First-principles data

We ran r²SCAN+rVV10 on anhydrite III (calcium sulfate) in P6_222 and found that its magnetic moment is 0.00 μB per atom. We ran r²SCAN+rVV10 on monoclinic K2BiInS4 in P2/c and found that its magnetic moment is 0.00 μB per atom. We ran r2SCAN on rhombohedral LiZr2N3 in R3m and found that its magnetic moment is 0.00 μB per atom. When orthorhombic Ti2Cd2B3 in Cmcm is calculated with r²SCAN+rVV10, the magnetic moment is 0.00 μB per atom.